DFT results

With r2SCAN+D4, we obtain for Cd₂Si₂P₃As [C2, no. 5] (remark: doubtful: it includes the strain energy of another functional's geometry) a formation energy of -0.3 eV per atom.
With DFT-r2SCAN, we obtain for PdAg₅ [R32, no. 155] a formation energy of 0.0 eV per atom.